DFT results

The (112̄0) facet of Ba₂N in R3̄m (7.9 Å thick film) was studied in PET-OMat-S (machine-learned potential), where its surface energy σ equals 0.11 J/m2.
Within HSE12, the (110) facet of LiCN in Pnma (10.1 Å thick film) (remark: doubtful: it includes the strain energy of another functional's geometry) is found to have a surface energy σ of 0.23 J/m2.